## ilmenite-type MgGeO3
r²SCAN results
per-axis u_rms of O at T = 0 K: 4.9 pm
per-axis u_rms of O at room temperature: 6.4 pm
per-axis u_rms of Mg at T = 0 K: 4.8 pm
per-axis u_rms of Mg at room temperature: 6.7 pm
per-axis u_rms of Ge at T = 0 K: 3.2 pm
per-axis u_rms of Ge at room temperature: 5.3 pm